First-principles data

Calculations on a neutral palladium self-interstitial in F₆PdZr (R3̄) (calculated in a cell of 32 atoms) with HSE06 hybrid DFT yield an electronic DOS in a window of about ±0.4 eV centered on the Fermi energy of 0.255 states/eV per atom.
Calculations on Al₄InRh₅ (P4/mmm) with r2SCAN meta-GGA yield an electronic DOS in a window of about ±0.4 eV centered on the Fermi energy of 0.245 states/eV per atom.
Calculations on a neutral vacancy on the zirconium sublattice (site 5 of 5) in Al₃HfZr₁₂ (P4/mmm) (calculated in a cell of 32 atoms) with rMS-RPBEl yield an electronic DOS in a window of about ±0.4 eV centered on the Fermi energy of 1.077 states/eV per atom.
Calculations on Se₅Sr₄Y (I4/m) with r2SCAN meta-GGA yield an electronic DOS in a window of about ±0.4 eV centered on the Fermi energy of 0.266 states/eV per atom.
Calculations on LaSi₂Y (Amm2) with r2SCAN meta-GGA yield an electronic DOS in a window of about ±0.4 eV centered on the Fermi energy of 0.611 states/eV per atom, a Voigt–Reuss–Hill shear modulus of 53.41 GPa, a Young's modulus (Voigt–Reuss–Hill average) of 130.0 GPa, a mixing energy relative to LaSi and YSi in the Cmcm structure of 40.62 meV atom⁻¹, a Poisson's ratio ν_H in the Hill approximation of 0.217 and a polycrystalline P-wave velocity of 5.478 km s⁻¹.
Calculations on a neutral niobium antisite on the titanium site in Nb₂Ti (I4/mmm) (calculated in a cell of 27 atoms) with AM05 yield an electronic DOS in a window of about ±0.4 eV centered on the Fermi energy of 1.566 states/eV per atom.
Calculations on HfNb₂Ta₂ (R3̄m) with r2SCAN meta-GGA yield an electronic DOS in a window of about ±0.4 eV centered on the Fermi energy of 1.302 states/eV per atom.
Calculations on a neutral platinum self-interstitial in HfPtSi (P2₁/m) (calculated in a cell of 36 atoms) with rev-vdW-DF2 yield an electronic DOS in a window of about ±0.4 eV centered on the Fermi energy of 0.348 states/eV per atom.
With HSE06 hybrid DFT, we obtain for a neutral vacancy on the selenium sublattice (site 1 of 3) in Se₅SrY₄ (R3̄m) (calculated in a cell of 30 atoms) an electronic DOS in a window of about ±0.4 eV centered on the Fermi energy of 0.382 states/eV per atom.
Calculations on Hf2TiCN2 (P-3m1) with r2SCAN meta-GGA yield an electronic DOS in a window of about ±0.4 eV centered on the Fermi energy of 0.324 states/eV per atom.
With SCAN+rVV10, we obtain for phosphorus on the boron site (site 2 of 3) in Al₃B₁₀Mg₂ (P6/mmm) (dopant: P, 2.5%) an electronic DOS in a window of about ±0.4 eV centered on the Fermi energy of 0.097 states/eV per atom.
Calculations on RhV₇ (Im3̄m) with HSE12 yield an electronic DOS in a window of about ±0.4 eV centered on the Fermi energy of 0.844 states/eV per atom.
With BEEF-vdW, we obtain for bismuth on the tin site (next to 1 S and 5 Se) in S₂Se₂SnV (Pm) (dopant: Bi, 25%) an electronic DOS in a window of about ±0.4 eV centered on the Fermi energy of 0.512 states/eV per atom, a spin polarisation in the vicinity of the Fermi level of 39.54 %, a cell spin magnetic moment of 2.361 Bohr magnetons and a maximum site-projected spin moment of 0.783 Bohr magnetons.
With r2SCAN meta-GGA, we obtain for a neutral vacancy on the silicon sublattice in BaCaGa₂Si₂ (P6₃/mmc) (calculated in a cell of 36 atoms) an electronic DOS in a window of about ±0.4 eV centered on the Fermi energy of 0.400 states/eV per atom.
Calculations on lead on the bismuth site in BiTi₆Zn (Pm3̄) (1/4 substitution) with r2SCAN meta-GGA yield an electronic DOS in a window of about ±0.4 eV centered on the Fermi energy of 1.306 states/eV per atom.
Calculations on a neutral titanium antisite on the antimony site in NiSb₄SnTi₁₀ (C2) (calculated in a cell of 32 atoms) with DFT (PBEsol) yield an electronic DOS in a window of about ±0.4 eV centered on the Fermi energy of 1.095 states/eV per atom.
With rMS-RPBEl, we obtain for MoS₃SeTa (P3̄m1) an electronic DOS in a window of about ±0.4 eV centered on the Fermi energy of 0.320 states/eV per atom.
Calculations on As₄Au₄C₈TaZr₁₅ (P3m1) with OFR2 yield an electronic DOS in a window of about ±0.4 eV centered on the Fermi energy of 0.524 states/eV per atom.
Calculations on In₃La₃Pt₂Rh (P31m) with r2SCAN meta-GGA yield an electronic DOS in a window of about ±0.4 eV centered on the Fermi energy of 0.680 states/eV per atom.
Calculations on a neutral vacancy on the strontium sublattice (5-fold site) in Al₅Ca₂SnSr₃ (P6̄m2) (calculated in a cell of 33 atoms) with HSE06 hybrid DFT yield an electronic DOS in a window of about ±0.4 eV centered on the Fermi energy of 0.360 states/eV per atom.
Calculations on CoCu₃Se₄ (P4̄3m) with WC yield an electronic DOS in a window of about ±0.4 eV centered on the Fermi energy of 0.795 states/eV per atom, a spin polarisation in the vicinity of the Fermi level of -2.30 %, a maximum site-projected spin moment of 1.273 Bohr magnetons, a magneto-crystalline anisotropy energy per atom (positive values indicate an easy axis) of 0.000 meV atom⁻¹, a MAE density (easy axis if positive) of 0.000 MJ/m³ and a local orbital moment on the most magnetic species of 0.114 Bohr magnetons.
With r2SCAN meta-GGA, we obtain for gold on the copper site in Co₄Cu (P6̄m2) (dopant: Au, 16.7%) an electronic DOS in a window of about ±0.4 eV centered on the Fermi energy of 0.786 states/eV per atom, a spin polarisation in the vicinity of the Fermi level of -66.47 %, a cell spin magnetic moment of 43.41 Bohr magnetons and a maximum site-projected spin moment of 1.928 Bohr magnetons.
Calculations on a neutral P vacancy in Ti6BP2 (P-62m) (27-atom cell) with r2SCAN meta-GGA yield an electronic DOS in a window of about ±0.4 eV centered on the Fermi energy of 0.591 states/eV per atom.
Calculations on AgLaMg (P6̄2m) with DFT (PBEsol) yield an electronic DOS in a window of about ±0.4 eV centered on the Fermi energy of 0.963 states/eV per atom.